Computed values

Compound, Case, Theory, Remark, Result
gaseous C6H5Br⁻, "doublet, anion of: bromobenzene", ωB97X-D3(BJ), -, ZPE correction 2.379 eV
gaseous ZrCl3Br⁺, "doublet, cation of: bromotrichlorozirconium", ωB97X-D3(BJ), -, ZPE correction 0.124 eV; ω_min (harmonic) 52 1/cm; ω_max (harmonic) 493 1/cm
gaseous AsH(NHMe)2, name: bis(methylamino)arsine, ωB97X-D3(BJ), -, ZPE correction 3.214 eV
gaseous Ir(OMe)⁻, "doublet, anion of: methoxoiridium", ωB97X-D3(BJ), a ground state's spin is unsure, ZPE correction 1.096 eV; ω_min (harmonic) 154 1/cm; ω_max (harmonic) 2972 1/cm
gaseous Ni(CO)3(SMe2)⁻, "doublet, in loosely held pieces, anion of: tricarbonyl(dimethyl sulfide)nickel", ωB97X-D3(BJ), -, ZPE correction 2.723 eV
gaseous Se(NEtMe)(OH)⁺, "doublet, cation of: (ethylmethylamido)(hydroxo)selenium", ωB97X-D3(BJ), the ion is at best metastable, ZPE correction 3.418 eV
gaseous SiH2(NHtBu)⁻, "singlet, anion of: (tert-butylamido)dihydridosilicon", ωB97X-D3(BJ), -, ZPE correction 4.165 eV
gaseous ZnMe(NEtMe)⁺, "doublet, cation of: (ethylmethylamido)(methyl)zinc", ωB97X-D3(BJ), -, ZPE correction 3.942 eV
gaseous SnH2Me⁻, "singlet, anion of: dihydrido(methyl)tin", ωB97X-D3(BJ), -, ZPE correction 1.259 eV; ω_min (harmonic) 143 1/cm; ω_max (harmonic) 3116 1/cm
gaseous CH4⁺, "doublet, cation of: methane", ωB97X-D3(BJ), -, ZPE correction 1.019 eV; ω_min (harmonic) 154 1/cm; ω_max (harmonic) 3310 1/cm
gaseous WO2(OH)2⁺, "doublet, cation of: dihydroxodioxotungsten", ωB97X-D3(BJ), -, ZPE correction 0.867 eV; ω_min (harmonic) 211 1/cm; ω_max (harmonic) 3830 1/cm
gaseous SeH(vinyl)⁺, "doublet, cation of: hydrido(vinyl)selenium", ωB97X-D3(BJ), -, ZPE correction 1.372 eV; ω_min (harmonic) 314 1/cm; ω_max (harmonic) 3272 1/cm
gaseous MgS⁺, "doublet, cation of: magnesium monosulfide", ωB97X-D3(BJ), -, ZPE correction 0.031 eV; vibrational constant ωe 507 1/cm
gaseous ZrCp(NH2)3, name: triamido(cyclopentadienyl)zirconium, ωB97X-D3(BJ), -, ZPE correction 4.335 eV
gaseous Pd(allyl)H, name: (allyl)hydridopalladium, ωB97X-D3(BJ), -, ZPE correction 2.117 eV
gaseous CoCp(OH2)⁻, "doublet, rearranged, anion of: aqua(cyclopentadienyl)cobalt", ωB97X-D3(BJ), -, ZPE correction 2.836 eV